Simulation summary

Task: estimate the MACE-MPA-0 (machine-learned potential) result for BaGa5 in P6/mmm.
Answer: lowest zone-center optical phonon frequency (negative if imaginary) 38.13 1/cm

Q: What does MACE-MPA-0 (machine-learned potential) give for BaPbSO6 in F-43m?
A: The lowest zone-center optical phonon frequency (negative if imaginary) is 34.57 1/cm.

Q: What does MACE-MPA-0 (machine-learned potential) give for CaAg5 in P6/mmm?
A: The lowest zone-center optical phonon frequency (negative if imaginary) is 25.62 1/cm.

Task: estimate the GGA-PBE result for a 2D sheet of ordered W0.5Mo0.5SSe (under an in-plane biaxial strain of +2.25%).
Answer: lowest zone-center optical phonon frequency (negative if imaginary) 109.8 1/cm

Task: estimate the GGA-PBEsol result for TeGeO4 in Cmmm.
Answer: lowest zone-center optical phonon frequency (negative if imaginary) 70.10 1/cm

Task: estimate the LDA result for Li2TaSbO6 in C2/m.
Answer: lowest zone-center optical phonon frequency (negative if imaginary) 31.12 1/cm

Q: What does GGA-PBE give for LiCuIn2Se4 in I-4?
A: The lowest zone-center optical phonon frequency (negative if imaginary) is 58.28 1/cm.

In the lab, unstrained SiO2 (amorphous) shows an electronic permittivity of 2.13 (293 K, square of refractive index).
Task: estimate the GGA-PBEsol result for stishovite (SiO2) in P42/mnm (uniaxial strain ε = -3.6% along [110]).
Answer: lowest zone-center optical phonon frequency (negative if imaginary) 208.7 1/cm and direction-averaged optical dielectric constant 3.455